{"formula": "Th2S3-type O3Ti2", "sg": "Pnma", "xc": "GGA-PBE", "E_f [eV per atom]": -2.86, "observed": "O3Ti2 (β, R-3c): formation enthalpy -1520.9 kJ/mol, or -3.1526 eV/atom (298 K)"}
{"formula": "SrBe2TeO6", "sg": "R-3", "xc": "r²SCAN", "E_f [eV per atom]": -2.32}
{"formula": "monoclinic CdF6Pd2", "sg": "P2_1/c", "xc": "r²SCAN", "E_f [eV per atom]": -1.75}
{"formula": "rhombohedral Ac4Mn3NiO12", "sg": "R-3", "xc": "HSE", "E_f [eV per atom]": -2.72}
{"formula": "Lu2SI2", "sg": "R-3m", "xc": "r²SCAN+rVV10", "E_f [eV per atom]": -1.69}
{"formula": "tetragonal Ge2Rb3Sb4Zn6", "sg": "I4/mmm", "xc": "r²SCAN+rVV10", "E_f [eV per atom]": -0.19}
{"formula": "U2O3Cl4", "sg": "C2/m", "xc": "r²SCAN+rVV10", "E_f [eV per atom]": -2.71}
{"formula": "CsCr2Cl6", "sg": "Cm", "xc": "r²SCAN+U", "E_f [eV per atom]": -1.60}
{"formula": "orthorhombic CH3B3O3", "sg": "I2_12_12_1", "xc": "GGA-PBE", "E_f [eV per atom]": -1.22}
{"formula": "rhombohedral FeO3Ti", "sg": "R3c", "xc": "r²SCAN+rVV10", "E_f [eV per atom]": -2.58, "observed": "FeO3Ti (ilmenite, R-3): formation enthalpy -1231.3 kJ/mol (298 K)"}
{"formula": "cubic Cl3PdTl", "sg": "Pm-3m", "xc": "r²SCAN+rVV10", "E_f [eV per atom]": -0.94}
{"formula": "CuAu2RhO4", "sg": "P2/m", "xc": "r²SCAN", "E_f [eV per atom]": -0.55}